Calculated properties

hexagonal LaHBr2 [P63/mmc, #194] by r2SCAN+rVV10 (remark: doubtful: it includes the strain energy of another functional's geometry) => formation energy per atom -2.00 eV/atom
C15 YbFe2 [Fd-3m], Zn substituting for Fe, 1 in 16 by PBEsol (remark: doubtful; 4f moments left out) => electronic DOS in a window of about ±0.4 eV centered on the Fermi energy 1.093 states/eV per atom, total spin moment ms of the cell 24.16 μ_B